Computed values

SiGe, Zr migration by the interstitial mechanism, ordered zinc-blende, charge 0, unpaired electrons: 2
functional: HSE06 hybrid DFT
3D migration barrier: 2.16 eV

Al2O3 (C2/m), Sb migration by the interstitial mechanism, θ-phase, charge +5
functional: HSE06 hybrid DFT
barrier to migration in the [0 1 0] direction: 2.80 eV

ZrO2 (P21/c), Ga migration by the vacancy mechanism, monoclinic, on Zr's site, paired with a vacancy of Zr, charge -5
functional: r2SCAN meta-GGA
remark: The guest and the vacancy have formal charges of one sign, so they may repel, and be kept together only by the definition
barrier to migration in the [0 1 0] direction: 2.51 eV
highest saddle-point energy for solute jumps: 1.35 eV
diffusion barrier in the (1 0 0) plane (upper limit): 2.71 eV
migration barrier ΔEm in all three dimensions (upper limit): 3.02 eV

hexagonal La2O3, interstitial K diffusion, 1+ charge state
functional: HSE06 hybrid DFT
remark: this method missed its lab check
migration barrier in the (0 0 1) plane: 1.00 eV